Simulation summary

HSE06 on r2SCAN+rVV10 geometries run on freestanding Hf0.5Zr0.5O2 membrane with (011) faces and 4 cation layers, derived from the polar oIII polymorph (Pca2_1), polarization along the c axis, alternating Hf/Zr layers, OH⁻ added to the positive side and H⁺ to the negative side, 1 of each per 37 Å² surface cell (remark: not checked against measurements; sensitive to the arrangement of H) finished: vacuum level offset ΔE_vac (positive polar face minus negative polar face) = 1.27 eV, ionisation energy change ΔIE from the bare film (bulk band-edge reference, two-face average) = 0.24 eV
LDA on r2SCAN+rVV10 geometries run on freestanding HfO2 membrane with (101) faces and 8 cation layers, derived from the polar oIII polymorph (Pca2_1), polar axis ∥ c, H2O adsorbed on both sides (4 per side per 36 Å² cell), the positive side losing 1 H⁺ per cell to the negative side (remark: not checked against measurements; some molecules are loosely bound and turn easily; sensitive to the arrangement of H) finished: vacuum level offset ΔE_vac (positive polar face minus negative polar face) = 1.42 eV
r2SCAN+rVV10 run on freestanding ZrO2 membrane with (101) faces and 8 cation layers, derived from the polar oIII polymorph (Pca2_1), 1 by 2 cell, polar axis c, positive face takes up 3 OH⁻ and negative face an equal number of H⁺ per 74 Å² cell (remark: not checked against measurements; sensitive to the arrangement of H) finished: vacuum level offset ΔE_vac (positive polar face minus negative polar face) = 0.92 eV, ionisation energy change ΔIE from the bare film (bulk band-edge reference, two-face average) = -0.80 eV